r2SCAN meta-GGA gives hexagonal LaRh6Si4 (space group P-6m2) a total magnetic moment per atom of 0.00 μB per atom.
r2SCAN meta-GGA predicts that the orthorhombic CaAg2Ga(100) surface (space group Pnma) has a work function of 2.79 eV.